Computed values

PBEsol predicts that Mg6Zn2N [#123] has an elastic constant C33 of 88.17 GPa, an elastic constant C44 of 54.41 GPa, a Poisson's ratio (Hill average) of 0.212, a longitudinal speed of sound in a polycrystal of 6.016 km/s, a transverse speed of sound in a polycrystal of 3.635 km/s and an elastic Debye temperature of 463.2 K.

HSE06 predicts that Ga7As2Sb5 [#160] (using the In7As2Sb5 cell parameters) has a theoretical band gap of 0.0 eV.

r2SCAN+SOC gives TaSi [#62] (-1% [001] uniaxial strain) a density of states within about 0.2 eV of the Fermi level of 0.475 states/eV per atom, an energy relative to the unstrained cell of 1.730 meV/atom and a uniaxial stress, positive in tension of -3.715 GPa.

r²SCAN gives MgCdGe2P4 [#82] a bulk modulus of 73 GPa.

r²SCAN predicts that Ca2AlSi [Amm2] has an electron-phonon coupling constant λ of 0.196 and an electrons' mean free path at 300 K of 10.45 nm.

r²SCAN predicts that MgScZr [#129] has a volume of 23 Å³/atom.

HISS gives Sc2SbSe [R3m] (on the lattice of Sc2SbTe) a density of states within about 0.2 eV of the Fermi level of 0.657 states/eV per atom and a mean Fermi velocity of 3.017 10⁵ m/s.

AM05 gives Cu5Ni [P4/mmm] an energy of formation of 0.0 eV/atom.

r²SCAN gives BaAlGaSn2 [I-4m2] a resistivity times mean free path, ρλ (along c) of 20.32 10⁻¹⁶ Ω m².

HSE12s+SOC predicts that PtSb2 [Fm-3m] has a density of states within about 0.2 eV of the Fermi level of 0.264 states/eV per atom.

PBEsol gives SnSi6C [P3m1] (at 15 GPa) (remark: without LO-TO splitting) a top optical phonon of 617 cm-1.

PBEsol+D3(BJ) gives CsSbS2 [#160] an energy of formation of -0.8 eV/atom.

CHGNet 0.3.0 (machine-learned potential) predicts that Si3C [#44] (remark: without LO-TO splitting) has a top optical phonon of 818 cm-1.

HSE06 gives Li2NbBiO6 [#148] a theoretical band gap of 3.0 eV.

rSCAN predicts that InAlPAs [#25] ((001) plane strained biaxially by +1%) has an energy relative to the unstrained cell of 1.502 meV/atom and a mean in-plane stress, positive in tension of 1.025 GPa.

TPSS gives Ti4Co3Cu [#47] a density of states within about 0.2 eV of the Fermi level of 0.859 states/eV per atom, a spin polarisation near the Fermi level of 46.20 % and a largest spin moment on one atom of 0.985 μB.

r2SCAN+SOC gives Nb2W3C2N3 [#156] a density of states within about 0.2 eV of the Fermi level of 0.199 states/eV per atom.

HSE06 gives high-temperature hexagonal BaAl2O4 (+1.5% [0001] uniaxial strain) a theoretical smallest direct gap of 5.767 eV, an energy relative to the unstrained cell of 1.975 meV/atom and a uniaxial stress, positive in tension of 3.046 GPa. Experimentally, unstrained BaAl2O4 (P63) has a band gap of 5.8 eV (approximate).

r2SCAN-L gives Hf4CuGa [#97] a volume of 19 Å³/atom.

r²SCAN predicts that CdHg3S2Te2 [#38] has a lattice constant a of 4.430 Å, a lattice constant b of 8.852 Å, a lattice constant c of 12.43 Å, a density of 7.044 g/cm³ and a mean distance to the nearest neighbour of 2.651 Å.

PBEsol predicts that In2ICl [#12] has an energy of formation of -0.6 eV/atom.

SCAN+rVV10 predicts that Al3InS6 [#8] ((001) plane strained biaxially by +1%) has a volume of 25 Å³/atom.

HSE06 predicts that ScTi3 [#63] (remark: doubtful: it includes the strain energy of another functional's geometry) has an energy of formation of 0.1 eV/atom.

SevenNet-l3i5 (machine-learned potential) gives YAg4In [#216] a lowest optical phonon at the zone centre (negative if imaginary) of -30.90 cm⁻¹.

r²SCAN gives GaB2N2P [#119] a lattice constant a of 2.991 Å, a lattice constant c of 12.94 Å, a density of 4.315 g/cm³, a mean distance to the nearest neighbour of 1.782 Å, a shortest distance from B to its first shell of neighbours of 1.716 Å and a longest distance from B to its first shell of neighbours of 1.906 Å.

PBEsol gives Fe2Ni [Fd-3m] (remark: without LO-TO splitting) a top optical phonon of 419 cm-1.

rSCAN predicts that TiAuAl [#216] has an energy of formation of -0.5 eV/atom.

PBEsol predicts that Mg3RhCu2 [#164] has a bulk modulus of 92 GPa.

PBEsol predicts that Ca4AgZn [#123] has a lowest optical phonon at the zone centre (negative if imaginary) of 47.89 cm⁻¹, a resistivity from phonons at 300 K (in the basal plane) of 20.25 μΩ cm, a resistivity from phonons at 300 K (along c) of 16.04 μΩ cm, an electron-phonon coupling constant λ of 0.274 and an electrons' mean free path at 300 K of 8.910 nm.

WC predicts that MgNbCuNi [#216] (using the MgNbIrNi cell parameters) has a density of states within about 0.2 eV of the Fermi level of 0.497 states/eV per atom, a mean Fermi velocity of 2.700 10⁵ m/s and a largest spin moment on one atom of 0.000 μB.

PBE0 predicts that pyrochlore La2Zr2O7 has a theoretical band gap of 6.4 eV.

v2-sregTM gives Mo2RuRh3Si2 [#107] (-1.6% [110] uniaxial strain) a density of states within about 0.2 eV of the Fermi level of 0.456 states/eV per atom.